Computed values

Within PBEsol, K-site Cs (site 2 of 2) in potassium zirconium oxide (K4Zr5O12) [P-3m1] (1/8 substitution) is found to have a substitution energy of 0.55 eV.
Within r2SCAN+D3(BJ)-ATM, O-site N (next to 6 Cd) in cadmium mercury oxide (Cd4HgO5) [C2/m] (1/15 substitution) is found to have a substitution energy of 4.76 eV.